Computed values

quartz (SiO2) [P3_221, #154], complex of zirconium at the silicon position and interstitial oxygen (Zr(Si)–O(i)), charge -2, atom: Si with 5 O at 1.68 to 1.78 Å, 1.7 Å from the defect
functional: r2SCAN
ground-state Bader charge of Si: 3.24 e
change in Si Bader charge relative to the perfect crystal: 0.01 e